First-principles data

formula, space group, system, functional, remark, E_surf [J/m²]
AuAsO3 (100), C2/m, 9.7 Å thick film, hybrid DFT (HSE06), doubtful: it includes the strain energy of another functional's geometry, 0.46
CoPt8, I4/mmm, "(100) surface, 12.4 Å film", DFT (PBEsol), -, 2.41